First-principles data

TiNiGe (Pnma)
functional: DFT-PBE
atomic volume: 14.0 A^3/atom

PtAuSn8 (C222), +2.4% biaxial strain in the (010) plane
functional: DFT-r2SCAN
remark: doubtful
D(E) averaged from about 0.2 eV below to about 0.2 eV above E_F: 0.422 states/eV per atom

orthorhombic ZrTiSiGe (Pmm2)
functional: DFT (LDA)
D(E) averaged from about 0.2 eV below to about 0.2 eV above E_F: 0.404 states/eV per atom

trigonal trimagnesium diarsenide
functional: AM05
enthalpy of formation: -0.57 eV atom⁻¹
experiment: Mg3As2 (cubic, Ia-3): formation enthalpy = -421 kJ/mol

monoclinic Nb4CN3 (Pm), -1% biaxial strain parallel to (100)
functional: DFT (LDA)
D(E) averaged from about 0.2 eV below to about 0.2 eV above E_F: 0.458 states/eV per atom

elpasolite caesium lithium yttrium chloride, +0.5% biaxial strain parallel to (110)
functional: MACE-MPA-0 (machine-learned potential)
total energy per atom referenced to zero strain: 0.164 meV per atom
average in-plane stress (tensile positive): 0.171 GPa

hexagonal Sr5Bi3 (P6_3/mcm), under uniaxial strain of +0.75% in the [1-100] direction
functional: DFT-PBEsol
atomic volume: 37.4 A^3/atom

monoclinic Sr2RuNbO6 (C2/m), -0.8% biaxial strain parallel to (001)
functional: DFT-PBEsol
magnetization M: 0.10 μB per atom

cubic double perovskite caesium silver indium bromide, under 1.5 GPa
functional: DFT-PBE
softest optical mode frequency at q = 0 (negative if unstable): 11.07 cm^-1

tetragonal BaAl2HfO6 (P4/mmm)
functional: DFT-r2SCAN
orientationally averaged effective hole mass (harmonic average): 2.041 m_0

tetragonal BaSrHfZrO6 (P4_2/mmc)
functional: DFT (LDA)
calculated E_gap: 3.27 eV

orthorhombic barium cuprate (Pmma)
functional: r2SCAN+rVV10
magnetization M: 0.25 μB per atom